| Crystal | Symmetry | System | Method | Energy relative to the unstrained cell [meV/atom] | Mean in-plane stress, positive in tension [GPa] |
|---|---|---|---|---|---|
| CuPt-type GaInAs<sub>2</sub> | - | under biaxial strain of +3.6% in the (0001) plane | GGA-PBE | 22.59 | 3.546 |
| Pt<sub>3</sub>CoFe<sub>4</sub> | I4/mmm | under biaxial strain of -1.2% in the (001) plane | PET-OMat-S (machine-learned potential) | 1.923 | -1.954 |